Simulation summary

## LaAgCdAs2 (P3m1, #156)
r²SCAN results
E_form: -0.84 eV/atom

## PrRhSi (P4/nmm)
GGA-PBEsol results
density of states within about 0.2 eV of the Fermi energy: 2.097 states/eV per atom
spin polarization around the Fermi energy: 86.30 %
maximum local spin moment: 2.068 Bohr magnetons

## Cs2KRbS2 (P-4m2, #115)
r²SCAN results
remark: doubtful
mh* (harmonic average over directions): 2.399 m_0

## BaSrPdAl (R3m)
HSEsol results
density of states within about 0.2 eV of the Fermi energy: 0.800 states/eV per atom
mean carrier speed at the Fermi energy: 3.997 10⁵ m/s